| Formula | Symmetry | Theory | Remark | ΔE_mix vs. I-42d AgGaS2 and I-42d AgAlS2 [meV atom⁻¹] |
|---|---|---|---|---|
| Ag4AlGa3S8 | C2, No. 5 | rMS-RPBEl | doubtful: it includes the strain energy of another functional's geometry | 0.814 |